DFT results

DFT (r2SCAN) run on ScGa2AlS6 [C2/c, #15] finished: energy above hull = 51 meV/atom, cohesive energy = 4.32 eV/atom, density = 3.34 g/cm³
r2SCAN shifted to the HSE06 gap run on Lu2Zr2O7 [C2/m, #12] finished: refractive index at long wavelengths = 1.87, electronic permittivity = 3.49, refractive index at 589 nm = 1.90, birefringence at long wavelengths = 0.029, birefringence at 589 nm = 0.030, Abbe number = 44
DFT (r2SCAN) run on Mg2Pd2In [Immm] finished: electrons per atom (filled shells, Pd 4d) = 9.5, band centre from the Fermi level (filled shells, Pd 4d) = -3.30 eV, electrons per atom (filled shells, In 5s) = 1.4, band centre from the Fermi level (filled shells, In 5s) = -5.91 eV, electrons per atom (filled shells, In 5p) = 2.8, band centre from the Fermi level (filled shells, In 5p) = -3.08 eV
DFT (r2SCAN) run on La6Sn2CN [Fm-3m, #225] finished: volume = 27.6 Å³/atom